First-principles data

| crystal | case | method | Si–N_LG distance (LG: leaving group) [Å] |
|---|---|---|---|
| first intermediate in the wet etching of silicon nitride by HF₂⁻(aq), modeled as Si-N bond breaking in the Si(NHSiH₃)₂F-NHSiH₃ cluster | 3 further explicit waters, etchant at 1 mol/L, associative path; at this point: adduct | B3LYP-D4/C-PCM | 1.748 |